Cd2SSe (P4/mmm), (110) surface, 11.0 Å film; r2SCAN meta-GGA; conduction band minimum below the vacuum level 4.9 eV
cesium potassium bromide CsKBr2, (11-20)-oriented slab, about 7 Å thick; PBE0@PBE; conduction band minimum below the vacuum level 1.0 eV
zinc blende SiGe, (110) surface plane, 3.9 Å film, hydrogen-capped; rSCAN; conduction band minimum below the vacuum level 2.8 eV
SnGeSiN4 (P21/m), (100) surface, 14.2 Å film; r²SCAN+D3(BJ); conduction band minimum below the vacuum level 5.0 eV
MgV2O6 (magnesium metavanadate) (C2/m, No. 12), (010) surface plane, 6.9 Å film; DFT (PBE); conduction band minimum below the vacuum level 4.7 eV
SnC (tin carbide) (P6_3mc, No. 186), (10-10) surface plane, 12.3 Å film, hydrogen-capped; DFT (PBE); conduction band minimum below the vacuum level 2.9 eV
ZnS, (10-10) film, about 13 Å thick, with Se for the outermost S; r2SCAN meta-GGA; conduction band minimum below the vacuum level 3.6 eV
zinc blende aluminum nitride, (110) surface plane, 6.2 Å film; r2SCAN meta-GGA; conduction band minimum below the vacuum level 3.0 eV [expt.: AlN (phase not stated): electron affinity = 1.9 eV (clean surface, approximate)]
In2GaAs3 (P3m1), (11-20) surface, 8.4 Å film; DFT (PBEsol); conduction band minimum below the vacuum level 4.0 eV
sodium lithium aluminum oxide NaLiAl2O4 (C2/m, No. 12), (010) surface plane, 5.7 Å film; DFT (PBEsol); conduction band minimum below the vacuum level 2.0 eV
PbTe (lead telluride) (P6_3/mmc, No. 194), (010) surface plane, 7.7 Å film; HSE06 hybrid DFT; conduction band minimum below the vacuum level 4.0 eV [expt.: PbTe (cubic, Fm-3m): electron affinity = 4.6 eV (298 K)]
KYF4 (R-3m), (11-20) surface, 4.0 Å film; DFT (PBEsol); conduction band minimum below the vacuum level 1.2 eV
CdCl2 (cadmium chloride) (R-3m, No. 166), 2D slab, 1 layer; rVV10; conduction band minimum below the vacuum level 4.4 eV
zinc blende gallium phosphide (F-43m, No. 216), (110) surface plane, 7.8 Å film; HSE06@PBE; conduction band minimum below the vacuum level 3.9 eV [expt.: electron affinity = 3.45 eV (single crystal, (110) face, cleaved surface, approximate preliminary value, photoemission)]
ZrSiN2F2, (010)-oriented slab, about 7 Å thick (on the ordered crystal's own axes); DFT (PBEsol); conduction band minimum below the vacuum level 3.2 eV
rutile-type silica, (100) surface plane, 14.7 Å film; DFT-LDA; conduction band minimum below the vacuum level 4.3 eV [expt.: SiO2 (phase not stated): electron affinity = 0.9 eV]
orthorhombic perovskite strontium zirconate (Pnma, No. 62), (001) surface plane, 11.7 Å film; RPBE; conduction band minimum below the vacuum level 1.6 eV
Sn2SSe (Amm2, No. 38), 2D slab, 1 layer; DFT-LDA (remark: doubtful); conduction band minimum below the vacuum level 3.6 eV
Ge3Si (P6_3mc, No. 186), (10-10) surface plane, 3.4 Å film, hydrogen-capped; DFT (PBE); conduction band minimum below the vacuum level 3.1 eV
indium gallium antimonide InGaSb2 (P3m1, No. 156), (11-20) surface plane, 6.7 Å film; DFT (PBEsol); conduction band minimum below the vacuum level 4.5 eV
Pb3SSeTe (P3m1, No. 156), (11-20) surface plane, 10.9 Å film; r2SCAN meta-GGA; conduction band minimum below the vacuum level 3.9 eV
AlB2P2Sb (P3m1, No. 156), (11-20) surface plane, 3.6 Å film; rSCAN; conduction band minimum below the vacuum level 4.1 eV
SnGeS2 (Cm, No. 8), (010) surface plane, 7.7 Å film; r2SCAN meta-GGA; conduction band minimum below the vacuum level 3.8 eV
Al5P3As2, (100)-oriented slab, about 8 Å thick ({110} on the underlying cubic axes), with Sb for the outermost As; HSE06 hybrid DFT; conduction band minimum below the vacuum level 4.0 eV
r-BN (R3m), sheet, 2 layers; MS2 (remark: doubtful); conduction band minimum below the vacuum level 1.0 eV [expt.: BN (cubic, F-43m): electron affinity = -0.3 eV]
ZnCd2S2Se (I-4m2, No. 119), (100) surface plane, 4.1 Å film; DFT (PBEsol); conduction band minimum below the vacuum level 3.7 eV
cubic calcium fluoride, (110) surface plane, 9.4 Å film; DFT-LDA; conduction band minimum below the vacuum level 1.1 eV
Si2As2O (Cmc2_1, No. 36), (010) surface plane, 12.6 Å film; PBE+D3; conduction band minimum below the vacuum level 4.6 eV
CdSb (Pbca), (100) surface, 12.8 Å film; PBEsol+D3(BJ); conduction band minimum below the vacuum level 4.0 eV
α-Ga2O3 (R-3c), (0001) surface, 9.0 Å film; rev-vdW-DF2; conduction band minimum below the vacuum level 4.3 eV [expt.: Ga2O3 (C2/m): electron affinity = 4 eV]
Cd5S3Se2 (R3m, No. 160), (11-20) surface plane, 8.4 Å film; SCAN; conduction band minimum below the vacuum level 4.2 eV
Mo4S6TeSe, sheet; DFT (PBEsol) (remark: doubtful); conduction band minimum below the vacuum level 4.4 eV